According to PBE0-D3(BJ), the gas-phase reaction SbEt → Sb + Et has a bond dissociation enthalpy at 298 K of 190.4 kJ mol⁻¹ and an entropy change of the reaction at 298 K and 1 bar of 129 J/(mol K).
According to ωB97M(2)//PBE0-D3(BJ), the gas-phase reaction GeCl(OH)3 → Ge(OH)3 + Cl has a bond dissociation enthalpy at 298 K of 404.6 kJ mol⁻¹.
According to PBE0-D3(BJ), the gas-phase reaction LaBr → La + Br (remark: not checked against measurements; a ground state's spin is unsure; spin-orbit coupling is treated only roughly) has a bond dissociation enthalpy at 298 K of 437.9 kJ mol⁻¹ and an entropy change of the reaction at 298 K and 1 bar of 89 J/(mol K).
At the PBE0-D3(BJ) level, the gas-phase reaction ScCp2F → ScCp2 + F (remark: not checked against measurements) shows a bond dissociation enthalpy at 298 K of 603.7 kJ mol⁻¹ and an entropy change of the reaction at 298 K and 1 bar of 143 J/(mol K).